Compound & Space group & Case & Method & Remark & Result \\
\hline
pristine GaAs(110) & - & Si atom (bonded to 2 N and 2 C) of intact adsorbed SiMe2(NMe2)2, at a coverage of 0.74/nm² & r2SCAN on r2SCAN+rVV10 geometries & - & net Bader charge of the silicon atom in the ground state 2.92 e; QTAIM charge of Si in the presence of the core hole, including the hole's charge 2.35 e; Bader electrons gained by the adsorbate upon core-hole creation (overestimates the charge transfer) 0.15 \\
Cl-terminated Si0.5Ge0.5(100)-(2×1) (one Cl per dimer atom) & - & surface Si atom (bonded to Si and 2 Ge, and to In of the adsorbate; 1.9 Å below the adsorbate-free surface's top heavy atom) beside reacted InMe3 (split into CH3ClIn (with Cl from the slab, on Si) and C2H6 (with no bond to the surface)), at a coverage of 0.82/nm² & r2SCAN on r2SCAN+rVV10 geometries & one random arrangement of the alloy; other products may be lower & net Bader charge of the silicon atom in the ground state 0.12 e; QTAIM charge of Si in the presence of the core hole, including the hole's charge -0.83 e \\
bare C54-TiSi2(001) & - & surface Si atom (bonded to 2 Si and 4 Ti, and to C of the adsorbate; 0.1 Å below the adsorbate-free surface's top heavy atom) beside intact adsorbed CH2, coverage 0.64 per nm² & r2SCAN on r2SCAN+rVV10 geometries & the thin slab distorts; the surface is metastable, as it has a lower form & net Bader charge of the silicon atom in the ground state 0.10 e; QTAIM charge of Si in the presence of the core hole, including the hole's charge -0.66 e \\
bare silicon (111) in the adatom and rest-atom (2×2) reconstruction & - & surface Si atom (bonded to 4 Si, and to O of the adsorbate; level with the adsorbate-free surface's top heavy atom) beside intact adsorbed MeOH, at a coverage of 0.65/nm² & r2SCAN on r2SCAN+rVV10 geometries & the real surface's full reconstruction is left out & net Bader charge of the silicon atom in the ground state 0.25 e; QTAIM charge of Si in the presence of the core hole, including the hole's charge -0.48 e \\
4H-SiC & P63mc & Al on Si's site next to interstitial C, 4H polytype, charge -1, on the Si site with 4 C at 1.88 to 1.89 Å and the C site with 4 Si at 1.88 to 1.90 Å, atom: Si with 5 C at 1.85 to 1.93 Å, 1.9 Å from the defect & r²SCAN & - & net Bader charge on Si in the ground state 2.79 e; Si Bader charge variation ΔQ with respect to the perfect lattice 0.06 e \\
diamond-cubic germanium & - & defect pair of substitutional Sb and substitutional Si (SbGe–SiGe), at the measured lattice, charge +1, atom: Si with 3 Ge at 2.40 Å and 1 Sb at 2.58 Å, part of the defect & r²SCAN & - & net Bader charge on Si in the ground state 0.33 e \\
clean β-Si3N4(0001) surface & - & surface Si atom (bonded to 3 N, and to O of the adsorbate; 0.3 Å below the adsorbate-free surface's top heavy atom; Si-N 1.62 to 1.80 Å, Si-adsorbate O 1.71 Å) beside intact adsorbed Mo(CO)6, at a coverage of 0.67/nm² & r2SCAN on r2SCAN+rVV10 geometries & the surface is metastable, as it has a lower form; at best metastable, as a reacted form is lower & net Bader charge of the silicon atom in the ground state 3.09 e; QTAIM charge of Si in the presence of the core hole, including the hole's charge 3.08 e \\
a-SiO2 with 2.1 OSiMe3/nm² and 2.1 OH/nm² & - & surface Si atom (bonded to O and 2 C, and to O of the adsorbate; 1.3 Å below the adsorbate-free surface's top heavy atom) beside reacted O2 (turned into CH3O2 (with CH3 from the slab, on Si)), at a coverage of 0.69/nm² & r2SCAN on r2SCAN+rVV10 geometries & one small patch, and a learned potential made the glass; the surface is metastable, as it has a lower form; other products may be lower & net Bader charge of the silicon atom in the ground state 3.00 e; QTAIM charge of Si in the presence of the core hole, including the hole's charge 2.54 e \\
pristine Cu(111) & - & Si atom (bonded to 2 O and 2 C) of intact adsorbed SiMe2(OMe)2, at a coverage of 1.14/nm² & r2SCAN on r2SCAN+rVV10 geometries & the hole is probably overscreened in this small cell & QTAIM charge of Si in the presence of the core hole, including the hole's charge 2.58 e; Bader electrons gained by the adsorbate upon core-hole creation (overestimates the charge transfer) 0.38 \\